[r²SCAN] Mg2MoPt3 (P4/mmm): calculated density = 13.14 g/cm^3, average nearest-neighbour interatomic distance = 2.748 Å, unit-cell parameter a = 2.838 Å, cell length c = 11.45 Å, avg. NN distance at the Mo site (12 neighbors) = 2.782 Å
[GGA-PBEsol] tetragonal Fe3Pt4Ru (I4/mmm, #139) (remark: not the ground state): calculated density = 15.93 g/cm^3, average nearest-neighbour interatomic distance = 2.678 Å, unit-cell parameter a = 5.356 Å, cell length c = 7.621 Å, mean nearest-neighbour (NN) distance of iron for a coordination number of 12 = 2.684 Å, mean nearest-neighbour (NN) distance of ruthenium for a coordination number of 12 = 2.684 Å
[HSE] triclinic GaKS3SeSi (P1, #1): calculated density = 2.695 g/cm^3, average nearest-neighbour interatomic distance = 2.311 Å, unit-cell parameter a = 6.333 Å, b-axis length = 6.351 Å, cell length c = 6.487 Å, avg. NN distance at the Si site (4 neighbors) = 2.176 Å
[r²SCAN] trigonal N6Ta2TiW3 (P3m1, #156): calculated density = 14.04 g/cm^3, average nearest-neighbour interatomic distance = 2.178 Å, unit-cell parameter a = 2.891 Å, cell length c = 17.07 Å, avg. NN distance at the W site (6 neighbors) = 2.182 Å